Computed values

formula  symmetry  method  remark  cell volume per atom [Å³ per atom]
Cu3AuSb8  C2/m  SevenNet-0 (machine-learned potential)  doubtful: it relaxed to a cell whose proportions differ from the given one's by over 8%  24
Ga2AlSbAs2  C222  AM05  -  20
InGa2AlN2Sb2  Pm  HSE06  -  20
BaLuO6I  P312  MACE-MPA-0 (machine-learned potential)  -  17